Computed values

r²SCAN+rVV10 run on InSb3STe5 (Cm) finished: bulk modulus = 28 GPa
PBEsol+SOC run on L21 Zn2AgAu finished: bulk modulus = 132 GPa
vdW-DF run on Mg2CuAlSe4 (I-42m) finished: bulk modulus = 47 GPa
DFT (PBEsol) run on NiRb3H6 (No. 225) finished: bulk modulus = 20 GPa
DFT (r2SCAN) run on LuV2 (P6/mmm) finished: bulk modulus = 112 GPa
PET-OMat-S (machine-learned potential) run on Pt2YB2C (No. 139) finished: bulk modulus = 205 GPa
DFT (PBEsol) run on MgZn3SeTe3 (P3m1) finished: bulk modulus = 48 GPa
PET-OMat-S (machine-learned potential) run on BaCu2P2 (P4/nmm) finished: bulk modulus = 74 GPa